DFT results

PBE predicts that monoclinic Cu₅Al (100) (space group #12) (thickness t = 6.3 Å) (remark: doubtful) has a DOS near E_F (about ±0.2 eV) of 0.322 states/eV per atom.

LDA predicts that P_Si in trigonal SnGeSi (space group #164) (doped with 25% phosphorus) (remark: doubtful) has a DOS near E_F (about ±0.4 eV) of 0.136 states/eV per atom.

MACE-MPA-0 (machine-learned potential) gives trigonal KRbHg₇ (space group #156) a modulus of rigidity (Hill average) of 3.23 GPa, a Hill-averaged Young's modulus of 8.72 GPa, a largest normal-mode wavenumber at the simulation cell's Brillouin-zone center of 72.18 cm⁻¹, an alloy formation enthalpy from the P-3m1 parent compounds Rb₂Hg₇ and K₂Hg₇ of 0.897 meV per atom, a Poisson's ratio (Voigt–Reuss–Hill average) of 0.348 and an isotropic aggregate V_P of 1.282 km/s.

LDA gives CuPt-ordered GaAs₀.₅Sb₀.₅ (remark: doubtful: it includes the strain energy of another functional's geometry) a formation energy per atom of -0.17 eV atom⁻¹.

PBE predicts that trigonal CuAg₇Cd₄ (space group #164) has an atomic volume of 19.3 A^3/atom.

PBEsol predicts that a (100) film of WP (about 8 Å thick, with N for the outermost P) has a workfunction of 4.81 eV.

PBEsol gives the (010) surface of FeB-type TiSi (space group Pnma) (10.9 Å film) a surface formation energy of 2.19 J m⁻².

PBE+D3(BJ) gives rhombohedral InGaSbBi (space group #160) a calculated bandgap energy of 0.00 eV.

PBE gives cubic Al₃Ag (111) (space group #221) (thickness t = 14.1 Å) a mean nearest-neighbour (NN) spacing of 2.864 Å, a z_max − z_min of the slab's atomic positions of 12.20 Å and a shortest interatomic distance of 2.852 Å.

PBEsol gives monoclinic ordered ZnGe₀.₅Si₀.₅N₂ (space group #7) (remark: doubtful: it includes the strain energy of another functional's geometry) a formation energy per atom of -0.58 eV atom⁻¹.

PBE predicts that cubic ordered Na₀.₂₅Li₁.₇₅O (space group #215) has a calculated density of 2.058 g/cc, a mean nearest-neighbour (NN) spacing of 2.039 Å, a cell length a of 4.782 Å, an average distance between Li and its 4 nearest neighbours of 2.059 Å and an average distance between Na and its 4 nearest neighbours of 2.169 Å.

PBE+D3(BJ) predicts that a sheet of In2TeSe (space group R3m) (1 layer) has a hole effective mass (harmonic mean over directions) of 0.224 m0.